First-principles data

| Crystal | Symmetry | Case | Theory | Remark | Result | observed |
|---|---|---|---|---|---|---|
| rhombohedral GeSi$_{5}$N$_{8}$ | R$\bar{3}$m | -3% biaxial strain in the (0001) plane | PBEsol | - | min. optical phonon freq. at Γ (imag. as negative) 232.3 cm⁻¹; average high-frequency dielectric constant 5.402; orientationally averaged refractive index in the long-wavelength limit 2.324; double refraction (n$_{e}$ − n$_{o}$) 0.080 | - |
| CuPt-ordered InGaAs2 | R3m | - | PET-MAD-S 1.6 (machine-learned potential) | - | min. optical phonon freq. at Γ (imag. as negative) 52.57 cm⁻¹ | - |
| monoclinic lithium gold fluoride (Li$_{2}$Au$_{3}$F$_{6}$) | C2/m | - | SevenNet-0 (machine-learned potential) | - | min. optical phonon freq. at Γ (imag. as negative) -191.7 cm⁻¹ | - |
| trigonal magnesium cadmium cobalt oxide (Mg$_{4}$CdCoO$_{6}$) | P$\bar{3}$m1 | - | PET-OMat-S (machine-learned potential) | - | min. optical phonon freq. at Γ (imag. as negative) 75.71 cm⁻¹ | - |
| trigonal In$_{2}$AsSb | P3m1 | - | PBE+D4 | - | min. optical phonon freq. at Γ (imag. as negative) 29.50 cm⁻¹ | - |
| tetragonal GeSi$_{3}$ | P$\bar{4}$m2 | +1.2% biaxial strain in the (100) plane | PBEsol | - | min. optical phonon freq. at Γ (imag. as negative) 118.5 cm⁻¹ | - |
| orthorhombic Mn-Fe-Pd-Ni compound MnFePdNi$_{5}$ | Amm2 | - | PET-OMat-S (machine-learned potential) | - | min. optical phonon freq. at Γ (imag. as negative) 131.2 cm⁻¹ | - |
| MgZnO2 | R-3m | -2.25% uniaxial strain along [0001], other dimensions held | r2SCAN | - | min. optical phonon freq. at Γ (imag. as negative) 182.7 cm⁻¹; average high-frequency dielectric constant 3.679 | - |
| tetragonal tin oxide (SnO$_{2}$) | P4$_{2}$/nmc | - | PBEsol | doubtful | min. optical phonon freq. at Γ (imag. as negative) -46.71 cm⁻¹ | - |
| hexagonal NbB$_{2}$ | - | +1% uniaxial strain along [0001] | PBEsol | - | min. optical phonon freq. at Γ (imag. as negative) 429.0 cm⁻¹ | - |
| monoclinic sodium cobalt aluminum oxide (Na$_{2}$CoAlO$_{4}$) | C2/m | - | PET-MAD-S 1.6 (machine-learned potential) | - | min. optical phonon freq. at Γ (imag. as negative) 201.6 cm⁻¹ | - |
| P-AuBr | - | +0.8% biaxial strain in the (001) plane | PBE+D3(BJ) | - | min. optical phonon freq. at Γ (imag. as negative) 21.74 cm⁻¹; average high-frequency dielectric constant 6.195; orientationally averaged refractive index in the long-wavelength limit 2.489 | - |
| tetradymite-type Sb$_{2}$SeTe$_{2}$ | R$\bar{3}$m | +1.6% biaxial strain in the (0001) plane | PET-OMat-S+D3(BJ) (machine-learned potential) | - | min. optical phonon freq. at Γ (imag. as negative) 51.94 cm⁻¹ | - |
| tetragonal lithium magnesium antimonide (Li$_{2}$MgSb) | P4/mmm | - | PBE+D3(BJ) | - | min. optical phonon freq. at Γ (imag. as negative) 140.6 cm⁻¹ | - |
| cubic BAs | F$\bar{4}$3m | -1.6% biaxial strain in the (001) plane | PBE | - | min. optical phonon freq. at Γ (imag. as negative) 695.5 cm⁻¹ | - |
| orthorhombic hafnium zirconium titanium oxide (HfZr$_{2}$TiO$_{8}$) | C222 | +1.6% uniaxial strain along [001], other dimensions held | r2SCAN | - | min. optical phonon freq. at Γ (imag. as negative) 108.8 cm⁻¹ | - |
| anatase-type ZrO2 | I41/amd | -2% biaxial strain in the (110) plane | PBEsol | - | min. optical phonon freq. at Γ (imag. as negative) 102.7 cm⁻¹; average high-frequency dielectric constant 4.491; orientationally averaged refractive index in the long-wavelength limit 2.119 | unstrained ZrO2 (phase not stated): electronic permittivity = 4.8 (refractive index squared), refractive index = 2.19 (average index) |
| LiInO2 | I41/amd | -3.6% biaxial strain in the (001) plane | PBEsol | - | min. optical phonon freq. at Γ (imag. as negative) 132.5 cm⁻¹ | - |
| Al2B2N3Sb | Pmm2 | - | rev-vdW-DF2 | - | min. optical phonon freq. at Γ (imag. as negative) -450.4 cm⁻¹ | - |
| trigonal magnesium zinc telluride (MgZnTe$_{2}$) | P3m1 | - | PBE | - | min. optical phonon freq. at Γ (imag. as negative) 29.61 cm⁻¹; average high-frequency dielectric constant 7.043; orientationally averaged refractive index in the long-wavelength limit 2.654 | - |
| trigonal Mg$_{3}$SeTe$_{2}$ | P3m1 | - | PET-OMat-S+D3(BJ) (machine-learned potential) | - | min. optical phonon freq. at Γ (imag. as negative) 21.03 cm⁻¹ | - |
| L12 Fe$_{3}$Pt | - | +2% biaxial strain in the (001) plane, other dimensions held | r2SCAN | - | min. optical phonon freq. at Γ (imag. as negative) 94.16 cm⁻¹ | - |
| Ge2Sn | P-3m1 | - | LDA | - | min. optical phonon freq. at Γ (imag. as negative) 45.57 cm⁻¹ | - |
| tetragonal potassium lanthanum cadmium oxide (KLaCd$_{2}$O$_{4}$) | P4/mmm | - | SevenNet-0 (machine-learned potential) | - | min. optical phonon freq. at Γ (imag. as negative) -97.74 cm⁻¹ | - |